Computed values

r2SCAN+rVV10 predicts that the band of the bend of OH bonded to Si (mixed with the Si-O stretch of OH bonded to Si; motion of the slab's own bonds; the lower in wavenumber of 2 such; one mode per cell) at the reacting site after the step O-SiMe3* + [AlMe2(OiPr)]2 → O-Al2Me3(OiPr)2* + SiMe4 (earlier: SiMe3(NMe2) binds at O-H and loses NMe2 as HNMe2) on α-cristobalite SiO<sub>2</sub>(101) surface with 4.9 single silanol groups per nm² (simulation cell of 1.6 nm²) (remark: such values missed their lab check in r2SCAN+rVV10; the product may have lower forms) has a wave number (harmonic) of 887 1/cm. r2SCAN gives In replacing Mo in Mo<sub>2</sub>C [Pbcn] (chemical potentials bounded by the elemental phases or spontaneous vacancy formation, competing compounds not considered) (remark: not checked against measurements) an In impurity formation energy in the Mo-rich limit, referenced to bulk In of 2.60 eV and an In impurity formation energy in the C-rich limit, referenced to bulk In of 2.35 eV. r2SCAN+rVV10 predicts that an isolated slab with 8 metal-atom layers built from bulk P21/c Hf<sub>0.5</sub>Zr<sub>0.5</sub>O<sub>2</sub> in the (101) orientation (Hf planes alternating with Zr planes, H<sub>2</sub>O coverage: 2 per 41 Å² cell on each face) (remark: not checked against measurements) has a surface stress f<sub>xx</sub> (x along the 5.21 Å cell edge, tensile > 0) of 1.08 N/m, a surface stress perpendicular to the 5.21 Å cell edge (tensile positive) of -0.66 N/m and an absolute value of the shear surface stress τ<sub>xy</sub> with x parallel to the 5.21 Å lattice vector of 0.02 N/m. r2SCAN+rVV10 gives CoCp2 adsorbed on Si(100)-(2×1), with one F on each dimer atom (molecular adsorption, coverage 0.85 nm⁻²) (remark: the gap nearly closes, so it's sensitive to the cell and method) a d<sub>min</sub>(Co_ads···F_surf), nonbonded of 3.51 Å, a largest change in Co-C bond length on adsorption of -0.068 Å and a largest Δr(C–C) upon adsorption of 0.015 Å. harmonic transition-state theory on r2SCAN+rVV10//rev-vdW-DF2 predicts that the reaction Al(EtCp)Cl2* → Al(EtCp)Cl* + Cl* on Al/Ru-terminated RuAl(110) (remark: the same calculation in rev-vdW-DF2 missed its lab check on barriers; an adsorbate's ring lies on the surface, and has nearly left its metal; the slab's lower magnetic state isn't used) has a log10 k<sub>fwd</sub> (s⁻¹) at 200 °C of 7.9, a log10 k<sub>fwd</sub> (s⁻¹) at 300 °C of 8.7, a log10 k<sub>fwd</sub> (s⁻¹) at 400 °C of 9.3 and a lg(k<sub>rev</sub>/s⁻¹) at 300 °C, site-normalised, unit coverages of 9.9. r2SCAN gives an In atom (bonded to 6 O at 2.10 to 2.32 Å) in amorphous indium-zinc oxide (1:1 In:Zn) (defect-free, melt-quenched sample 7) (remark: such values missed their lab check, which had only other elements; a learned potential made the glass) a ¹¹⁵In quadrupolar coupling constant C_Q of -175 MHz and an EFG asymmetry parameter η of 0.53. collision-limit rate theory on PBE0-D3(BJ)//ωB97X-D3(BJ) predicts that the gas-phase protolysis Hf(NH2)3I + NH3 → Hf(NH2)4 + HI (remark: the same calculation in ωB97M-V missed its lab check on rates; no saddle was found, and the real rate may be far lower) has an upper limit to log₁₀ k at 100 °C (high-pressure limit, k in cm³ molecule⁻¹ s⁻¹) of -23.8, an upper limit to log₁₀ k at 200 °C (high-pressure limit, k in cm³ molecule⁻¹ s⁻¹) of -20.6, an upper limit to log₁₀ k at 300 °C (high-pressure limit, k in cm³ molecule⁻¹ s⁻¹) of -18.5 and an upper limit to log₁₀ k at 400 °C (high-pressure limit, k in cm³ molecule⁻¹ s⁻¹) of -17.0. LC-ωPBE-D3(BJ)/SMD//B3LYP-D4 gives the oxidation of the Ge–Ge bond in the Ge model cluster Ge(GeH<sub>3</sub>)(OH)<sub>2</sub>-GeH<sub>3</sub> by aqueous Br<sub>2</sub> (+3 explicit H2O, 1 M etchant, 1-step oxidation) (remark: this method missed its lab check; the change with temperature is unreliable; ωB97M-V's barriers for Ge and SiGe are far above those from measured etch rates) a log₁₀(k<sub>TST</sub>/s⁻¹) per bond (80 °C, [etchant] = 1 M) of -2.9. PBEsol gives Cu migration along the Ti-terminated Rh(111)/TiN(111) coincidence interface (16:13 surface unit cells, twist angle 13.9°, in-plane strain in TiN of -0.4% and -0.4%) (remark: the same calculation in r2SCAN missed its lab check; an idealized interface; metastable, as the host can rebuild around the defect) an activation enthalpy of diffusion in the [-101] direction, including any defect formation enthalpy of 3.58 eV, an activation enthalpy of diffusion in the [1-21] direction, including any defect formation enthalpy of 3.58 eV, an activation energy in the easiest direction minus the bulk value of -0.21 eV and an effective boundary activation energy with segregation, Q<sub>gb</sub> + E<sub>seg</sub>, minus the bulk activation energy (lowest-Q direction) of -0.39 eV. r2SCAN-D4//ωB97X-D3(BJ) predicts that the homogeneous gas reaction VOCl<sub>3</sub> + SiF<sub>2</sub> → VO(SiClF<sub>2</sub>)Cl<sub>2</sub> (bond insertion) (remark: the same calculation in ωB97M-V missed its lab check on activation energies) has a 298 K activation enthalpy for the singlet channel measured from the separated-reactant asymptote of 0.6 kJ/mol. HSE06-D3(BJ)//r2SCAN+rVV10 predicts that the reaction Se (adatom) + Si (top layer) → Se (top layer) + Si (adatom) (an adatom's exchange into the top layer) on clean Si<sub>0.5</sub>Ge<sub>0.5</sub>(001)-(2×1) strained to Si (−2.0%) (surface supercell of 2.36 nm²) (remark: not checked against measurements; one random arrangement of the alloy) has a reaction energy ΔE of 0.44 eV. PBEsol on r2SCAN+rVV10 geometries predicts that a polar o-phase (Pca21) Hf<sub>0.5</sub>Zr<sub>0.5</sub>O<sub>2</sub> (001) layer between two grounded Cu (001) contacts (t<sub>FE</sub> = 8 cation layers, ordered alloy, Cu (FCC) strained to match the FE, single domain, abrupt metal/FE interfaces, P = 0 for cubic fluorite) (remark: the same calculation in r2SCAN+rVV10 missed its lab check; includes any change in the interface's bonding) has a change in electron Schottky barrier height on polarization reversal (P away from minus toward the electrode) of -0.33 eV. HSE06 on r2SCAN geometries gives a Ga atom (neighbours O at 1.85, 1.88, 1.98 and 2.16 Å; H at 1.62 Å; nearest metal Ga at 2.83 Å; 1.62 Å from the defect) at an O vacancy holding one H (charge 0; as H on metal; the missing O was bonded to 3 Ga and 1 Zn; nearest metals Ga at 1.6 Å, Ga at 1.9 Å, Ga at 2.0 Å, Zn at 2.6 Å and Ga at 3.5 Å) in amorphous gallium-zinc oxide (5:1 Ga:Zn) (remark: not checked against measurements; a learned potential made the glass; this method's Ga and In couplings were 30 to 70% too small in two measured radicals; the isotropic part lacks core polarization; this form is never the stable one in HSE06) a Ga-69 isotropic HFCC of 423 MHz, a smallest-magnitude principal value of the ⁶⁹Ga hyperfine tensor of 403 MHz, a gallium-69 principal hyperfine parameter A of intermediate magnitude of 403 MHz and a gallium-69 principal hyperfine parameter A of largest magnitude of 464 MHz. TASK gives the H-decorated V_O near the interface of HfO<sub>2</sub>/SiO<sub>2</sub>/Si(001) (interface 1 (upper Si(001) against SiO<sub>2</sub>) + 0.1 Å into a-SiO<sub>2</sub>) (remark: one site in one model; shallow levels aren't counted) a stable charge state at the Si VBM of 1 e and a stable charge q with the Fermi energy at the bottom of the Si conduction band of -1 e. rev-vdW-DF2 gives Hf(NH<sub>3</sub>)Br<sub>2</sub>(ads) on HfN(100) with Hf/N termination a d<sub>min</sub>(Hf–N), adsorbate Hf to surface N of 2.16 Å, a nearest-neighbor distance from adsorbate Hf to surface Hf of 3.11 Å, a d<sub>min</sub>(Br–Hf), adsorbate Br to surface Hf of 2.78 Å, a hafnium–bromine bond length in the adsorbate of 2.66 Å, a hafnium–nitrogen bond length in the adsorbate of 2.40 Å and a longest intra-adsorbate N-H bond length of 1.03 Å. PBEsol on r2SCAN geometries gives Rh interstitial in a-GeO<sub>2</sub> (q = +1 e, averaged over the simulation cells) (remark: not checked against measurements; a learned potential made the glass) a diffusion barrier for 10 Å of travel starting at the global-minimum site of 1.68 eV.